Calculated properties

gas-phase protolysis CoCp2 + HI → CoCpI + CpH by ωB97M-V//ωB97X-D3(BJ) (remark: this method missed its lab check on activation energies) -> transition-state enthalpy at 298 K (relative to the separated reactants, doublet path, step 2 of 2) 63.7 kJ/mol
rhodium monosilicide (201) surface (Pnma), outer planes as cut: RhSi/RhSi/Rh/Si at depths of 0.0/1.0/1.3/1.6 Å, axes: 5.6 × 3.1 × 6.4 Å by RPBE//rev-vdW-DF2 (remark: not checked against measurements) -> WF 4.55 eV
alpha-quartz silicon(IV) oxide, Si vacancy defect adjacent to interstitial Li, charge -2, spin 1/2, about C1 symmetry, nucleus: Si with 4 O at 1.61 to 1.62 Å, 4.21 Å from the atom with the most spin by DFT-HSE06 (remark: HSE06, which gave the structure, may spread the hole too far; the isotropic part lacks core polarization) -> ²⁹Si principal hyperfine coupling constant (smallest in magnitude) -2.54 MHz, median-magnitude eigenvalue of A(²⁹Si) -2.58 MHz, ²⁹Si HF tensor principal value A_ii (largest in magnitude) -4.03 MHz
CuAuSn (I4/mmm) by RPBE + Boltzmann transport (remark: the same calculation in r2SCAN missed its lab check) -> phonon-limited electrical resistivity along a at 295 K 12.2 μΩ·cm, electrical resistivity due to phonon scattering at 295 K, current along c 17.2 μΩ·cm, direction-averaged phonon-limited resistivity at 295 K 13.5 μΩ·cm
pseudomorphically strained Fe thin film on face-centered cubic Co(100) by rev-vdW-DF2 (remark: the same calculation in r2SCAN+rVV10 missed its lab check on wetting) -> energy per atom to add ML 1, referenced to strain-free bulk metal (negative if wetting) 0.05 eV, energy per atom to add ML 2, referenced to strain-free bulk metal 0.07 eV, change in surface energy on adding the first monolayer, relative to the bulk metal 0.13 J m-2, energy released per atom on forming the first monolayer from free gas-phase atoms (positive if exothermic) 4.98 eV, E_buried − E_overlayer per film atom, for the first monolayer under the top substrate layer 0.02 eV
uncovered (110) face of molybdenum, F atom (bonded to Mo, and to Mo of the surface; F-Mo 1.96 Å, F-surface Mo 2.23 Å; one of 2 alike) of intact adsorbed MoF6, coverage 0.89 per nm² by PBEsol ΔSCF on r²SCAN+rVV10 geometries (remark: not checked against measurements; at best metastable, as a reacted form is lower) -> F 1s binding energy shift relative to F bonded to Mo in gas-phase MoF₆ (work function of the adsorbate-free surface added) -3.33 eV
all-amorphous HfO₂-on-InGaZn₄O₇ stack, Ga atom (bonded to 4 O at 1.83 to 1.89 Å; 0.5 Å into the amorphous InGaZn4O7 from the interface) in a stack by r²SCAN ΔSCF on HSE06 geometries (remark: atoms' shifts narrowly missed their lab check; one small model of the interface) -> gallium 2p binding energy minus its average over the interior of the amorphous InGaZn₄O₇ layer -0.20 eV
cobalt disilicide (Fm-3m), interstitial Ti by DFT-r2SCAN (remark: not checked against measurements) -> E_f − E_f,min for Ti sites, Co-rich limit bounded by zero native defect formation energy 0.00 eV, E_f − E_f,min for Ti sites, Si-rich limit bounded by zero native defect formation energy 0.00 eV, ΔE_f relative to the most stable Ti site (midpoint chemical potentials) 0.00 eV
amorphous HfO₂ with 6.7 OH per 100 Å² of surface, reaction C5H13O3Si* + H2O → C5H14O3Si + OH* at a full inhibitor layer of trimethoxy(propyl)silane (bound by Si(nPr)(OMe)3 + H* → SiC5H13O2* + CH4O; 2.5 per nm²), 1.19 nm² cell by r²SCAN+rVV10 (remark: one patch of a glass that a learned potential made) -> partial charge of the reacting H atom at the transition state from Bader analysis 0.64 e
elemental silicon (Fd-3m), interstitial C at the 30° Shockley partial, Burgers vector 1/6⟨112⟩, line along ⟨110⟩, glide plane (111), core structure: glide set, with its core atoms paired along the line, one defect per 15.4 Å of line by DFT-r2SCAN -> nearest-neighbor distance of C at the dislocation core, charge state 0 1.73 Å, Loewdin partial charge of the carbon atom at the dislocation core, for overall defect charge 0 -0.94 e, distance of the lowest-energy site from the dislocation core centre, charge state 0 1.7 Å, excess Voronoi volume, in the undecorated dislocation core, of the lowest-energy site for defect charge 0 2.2 %
Mn_4/c-TaN(100) (clean surface, distorted cubic substrate) by DFT-PBEsol (remark: a soft, vacancy-free slab, unlike the real crystal; the same calculation in r2SCAN+rVV10 missed its lab check; reactions weren't searched for, so a lower one may exist) -> energy difference E(surface bonds broken) − E(lowest intact form) -0.56 eV
gaseous SnH2(PMe3)⁺, doublet, cation of: dihydrido(trimethylphosphine)tin by ωB97X-D3(BJ) -> Sn(center)–H(ligand) distance 1.703 Å, Sn–P separation 2.520 Å, angle between two Sn–H bonds 115 degrees, θ_H-Sn-P 103 degrees
the reaction CHCCH* → CHC* + CH* on Ni/Si-terminated NiSi(111) precovered with 10.4 Si per nm², 1.16 nm² cell by harmonic transition-state theory on RPBE//rev-vdW-DF2 (remark: the surface itself rearranges) -> log10 of the forward rate constant in s⁻¹ at 200 °C -8.2, log10 of the forward rate constant in s⁻¹ at 300 °C -4.3, log10 of the forward rate constant in s⁻¹ at 400 °C -1.6, log10 of the reverse rate constant in s⁻¹ at 300 °C, per site at unit coverages -5.4
the gas-phase dissociation CFBrI2 → CFBrI + I by r²SCAN-D4//ωB97X-D3(BJ) (remark: not checked against measurements) -> bond cleavage energy at 0 K 1.65 eV
the reaction CHNCH2CH2N* → NCH2CH2N* + CH* on Al/Ni-terminated NiAl(110) by RPBE//rev-vdW-DF2 -> energy barrier for the surface reaction from the adsorbed initial state 1.10 eV
2H-MoSe2 (P63/mmc) with Re on 12.5% of the Mo sites (2.0×10²¹ cm⁻³), bulk layered crystal, periodic array of neutral dopants, at the undoped r2SCAN+rVV10 lattice, no spin-orbit coupling by LAK on r²SCAN+rVV10 geometries (remark: not checked against measurements; the sampled k-points may miss some valleys) -> Fermi level position above the CBM (pristine host, same electron density, compensating jellium) 0.231 eV